Simulation summary

We ran HSE06 on a N interstitial defect (N_{i}) in t-HfO2 (remark: this charge state isn't settled) and found that its shortest N–O bond length, q = +5 is 1.22 Å, its shortest N–O bond length, q = +3 is 1.37 Å, its shortest N–O bond length, q = +1 is 1.41 Å, its shortest N–O bond length, q = -1 is 1.45 Å and its shortest N–O bond length, q = -2 is 1.45 Å.
We ran HSE06 on r2SCAN geometries on Ga on Al's site at the inversion domain boundary of the type IDB* on (10-10) in AlN (P63mc) (charge 0) (remark: not checked against measurements) and found that its ΔE_seg (site adjacent to the fault plane, nearest position, negative = segregation favored) is 0.046 eV and its segregation energy at the lowest-energy site near the fault (negative = bound) is -0.001 eV.